Calculated properties

| compound | space group | system | functional | remark | result |
|---|---|---|---|---|---|
| ordered Hg0.5Zn0.5S0.5Se0.5 | P3m1 | under biaxial strain of +1.6% in the (0001) plane | PET-MAD-S 1.6 (machine-learned potential) | without LO-TO splitting | highest phonon wavenumber at q = 0 (without LO–TO splitting) 301 cm-1 |
| MnFe2Ni3 | P2/m | under biaxial strain of +3% in the (001) plane | PW91 | - | DOS within ~0.2 eV of EF 0.719 states/eV per atom; spin polarization near the Fermi level -37.44 %; largest atomic spin magnetic moment 3.240 Bohr magnetons |